Simulation summary

Compound; Space group; Functional; Remark; S-wave velocity of the polycrystalline material [km/s]; Debye temperature (elastic) [K]
triclinic AlSb3Nb4O16; P1, no. 1; GGA-PBEsol; doubtful: the cell isn't fully relaxed; 2.531; 350.8
rhombohedral Rh4Sb3AsSe4; R3, no. 146; SevenNet-l3i5+D3(BJ) (machine-learned potential); -; 2.125; 266.3
tetragonal Sc6In4AlGa; I4/mmm, no. 139; PET-MAD-S 1.6 (machine-learned potential); -; 2.701; 322.1
monoclinic Mn6Bi3Se2S; C2/m, no. 12; SevenNet-l3i5 (machine-learned potential); not the ground state; 1.632; 198.8
monoclinic MgZnSeTe; Cc, no. 9; PET-OMat-S (machine-learned potential); -; 2.074; 226.3
Hg3PClI2; Pm; GGA-PBEsol; -; 0.913; 95.84
Fe4Si3Ge; Im-3m; PET-OMat-S (machine-learned potential); -; 3.880; 582.1
monoclinic Sn3Ge3SeS3Te2; Cm, no. 8; GGA-PBEsol; -; 1.962; 223.6